{"formula": "F on O's site in amorphous Ga-Zn oxide (Ga:Zn = 1:5)", "case": "at an O site originally bonded to Ga at 1.81 Å, Zn at 1.86 Å, Zn at 1.92 Å, Fermi level at the conduction band minimum, against ½F2 and ½O2", "xc": "hybrid DFT (HSE06)", "remark": "a learned potential made the glass; not checked against measurements; one site in one model", "formation energy in charge state +1 [eV]": -0.71}
{"formula": "MoH2(cyclo[CCHCHCHCH])Cp adsorbed on Mo(111)", "xc": "rev-vdW-DF2", "remark": "this method missed its lab check", "formation energy E_f with respect to solid molybdenum and gaseous CH4 and H2 [eV]": 6.81}
{"formula": "one excess H2O in molecular or dissociated (2 OH) form in a-InGaZnO (In/Ga/Zn = 2/3/1)", "case": "at a site beside a void where it rests at charge 0 as two hydroxyls, with O bonded to Ga at 2.03 Å, In at 2.29 Å, In at 2.57 Å, and O bonded to Zn at 2.08 Å, In at 2.16 Å, Ga at 2.28 Å, Fermi level at the conduction band minimum, against water vapour", "xc": "HISS", "remark": "a learned potential made the glass; not checked against measurements, and a related check on crystals missed; without dispersion; one site in one model", "formation energy in charge state 0 [eV]": -0.77}
{"formula": "cyclo[CCHCHCHCH]/Mo3Si(110) adsorption system (Si-terminated surface)", "xc": "rev-vdW-DF2", "remark": "this method missed its lab check", "E_f (vs. CH4(g), H2(g)) [eV]": 5.27}